Computed values

ScTi3Ru4 (space group Pmmm, no. 47) / r2SCAN / unscreened free-electron (Drude) plasma energy 4.98 eV / lowest principal unscreened plasma frequency 4.50 eV / lowest plasmon energy ħω_pl 10.94 eV / total solar absorptance of an opaque surface 44 % / luminous transmittance T_lum for a 10 nm thin film 11 % / spectral width of the hyperbolic regime 0.00 eV
Zr3Tc2Cu (space group P4/mmm, no. 123) / r2SCAN / unscreened free-electron (Drude) plasma energy 5.03 eV / lowest principal unscreened plasma frequency 4.79 eV / lowest plasmon energy ħω_pl 12.45 eV / total solar absorptance of an opaque surface 44 % / luminous transmittance T_lum for a 10 nm thin film 19 % / spectral width of the hyperbolic regime 0.00 eV
Mg2FeRh3 (space group P4/mmm, no. 123) / r2SCAN / unscreened free-electron (Drude) plasma energy 5.15 eV / lowest principal unscreened plasma frequency 2.88 eV / lowest plasmon energy ħω_pl 15.38 eV / −ε1/ε2 at 633 nm 0.17 / total solar absorptance of an opaque surface 38 % / luminous transmittance T_lum for a 10 nm thin film 22 %
HfPt5Zn2 (space group I4/mmm, no. 139) / r2SCAN / unscreened free-electron (Drude) plasma energy 4.18 eV / lowest principal unscreened plasma frequency 3.99 eV / lowest plasmon energy ħω_pl 13.21 eV / total solar absorptance of an opaque surface 46 % / luminous transmittance T_lum for a 10 nm thin film 17 % / spectral width of the hyperbolic regime 0.00 eV
CaCuIn (space group P-62m, no. 189) / r2SCAN / unscreened free-electron (Drude) plasma energy 5.06 eV / lowest principal unscreened plasma frequency 4.55 eV / lowest plasmon energy ħω_pl 2.70 eV / photon-energy span of the clear window above the plasmon 0.00 eV / −ε1/ε2 at 633 nm 0.54 / total solar absorptance of an opaque surface 32 %
YZr7 (space group Fm-3m, no. 225) / r2SCAN / unscreened free-electron (Drude) plasma energy 5.57 eV / lowest plasmon energy ħω_pl 7.94 eV / −ε1/ε2 at 633 nm 0.30 / total solar absorptance of an opaque surface 36 % / luminous transmittance T_lum for a 10 nm thin film 26 % / average interband ε₂ between 800 and 2500 nm 34
Pd14InTe (space group P4/mmm, no. 123) / r2SCAN / unscreened free-electron (Drude) plasma energy 3.39 eV / lowest principal unscreened plasma frequency 3.27 eV / −ε1/ε2 at 633 nm 0.57 / total solar absorptance of an opaque surface 32 % / luminous transmittance T_lum for a 10 nm thin film 24 % / spectral width of the hyperbolic regime 0.00 eV
La3Pd4Si4 (space group Immm, no. 71) / r2SCAN / unscreened free-electron (Drude) plasma energy 3.50 eV / lowest principal unscreened plasma frequency 2.75 eV / lowest plasmon energy ħω_pl 13.75 eV / −ε1/ε2 at 633 nm 0.10 / total solar absorptance of an opaque surface 46 % / luminous transmittance T_lum for a 10 nm thin film 45 %